Computed values

the 180° (11$\bar{2}$0) wall in R3c-structured LiNb$_{0.636}$Ta$_{0.364}$O$_3$ (the Y wall, one random arrangement of 220 sites) was studied in r²SCAN+rVV10, where its average lithium bond length within a domain equals 2.135 angstrom, its average niobium bond length within a domain equals 2.000 angstrom, its average tantalum bond length within a domain equals 1.994 angstrom, its mean Li bond length at the domain wall equals 2.151 angstrom, its mean Nb bond length at the domain wall equals 1.990 angstrom and its mean Ta bond length at the domain wall equals 1.986 angstrom. Within r²SCAN+rVV10, the 180° domain wall on (10-10) in R3c LiTaO3 (the X wall, at +1% biaxial strain across the polar axis) is found to have an average lithium bond length within a domain of 2.166 angstrom, an average tantalum bond length within a domain of 1.991 angstrom, a mean Li bond length at the domain wall of 2.190 angstrom, a mean Ta bond length at the domain wall of 1.986 angstrom, an average Li bond length in the activated state for wall propagation of 2.162 angstrom and an average Ta bond length in the activated state for wall propagation of 1.986 angstrom.